We ran DFT-PBEsol on LiCdAuSn in F4̄3m and found that its electronic DOS in a window of about ±0.2 eV centered on the Fermi energy is 0.253 states/eV per atom, its ⟨vF⟩ is 10.15 10⁵ m/s, its Hill shear modulus is 10.88 GPa, its Hill Young's modulus EH is 31.10 GPa, its C11 is 75.14 GPa and its C12 is 72.65 GPa.

We ran MACE-MPA-0 (machine-learned potential) on CuGaSn2O6 in R3 and found that its Hill shear modulus is 50.74 GPa, its Hill Young's modulus EH is 136.8 GPa, its C11 is 266.3 GPa, its C12 is 143.0 GPa, its C13 is 91.70 GPa and its C33 is 197.7 GPa.

When rock-salt lead telluride is calculated with DFT-PBEsol, the theoretical band-gap energy is 0.8 eV. Experimentally, it has a band gap of 0.31 eV (cubic, 298 K).

We ran GW (G0W0 from PBE) on GaAl₂P₃ in P3m1 and found that its theoretical direct band gap is 2.774 eV.

When Fe₂CoNi in Cmcm is calculated with DFT-PBE, the magnetic moment per atom is 1.9 Bohr magnetons per atom.

When MgBe₂P₂ in P3̄m1 (-2.4% uniaxial strain along [11-20], other dimensions held) is calculated with DFT (LDA), the εs is 16.

When AuCu₃Sn₄ in P3̄m1 (+1.2% shear strain between [11-20] and [1-100]) is calculated with PBEsol+D3(BJ), the electronic DOS in a window of about ±0.2 eV centered on the Fermi energy is 0.352 states/eV per atom.

We ran PBE0 on double perovskite strontium magnesium tungstate in I4/m (-3% biaxial strain in the (001) plane) and found that its theoretical direct band gap is 5.338 eV. Measurements on unstrained Sr2MgWO6 (I4/m) find an optical gap of 3.6 eV (onset of absorption, approximate).